rutile nickelous fluoride (P42/mnm) by PBEsol+U -> clamped-ion dielectric permittivity ε(∞) 2.65, ionic contribution to the dielectric constant 2.59, refr. index 1.63, optical birefringence 0.037, below-gap reflectance 0.057, electronic polarizability volume 2.85 Å³ per formula unit; vs experimental value: refractive index = 1.56
BaZn2(BO3)2 (P212121) by DFT-HSE06 -> clamped-ion dielectric permittivity ε(∞) 2.93, refr. index 1.71, optical birefringence 0.048, below-gap reflectance 0.069, electronic polarizability volume 13.0 Å³ per formula unit